Computed values

Formula & System & Functional & Remark & Result & observed \\
\hline
WN (tungsten nitride) & (10-10) film, about 8 Å thick, with Ta for the outermost W & HSEsol & doubtful: this k-mesh is coarse for a metal & vacuum work function 4.43 eV & - \\
WZ AlAs (10-10) surface & 7.0 Å film & HSE06@PBE & - & ionization energy 5.82 eV & AlAs (F-43m): ionisation energy 6 eV \\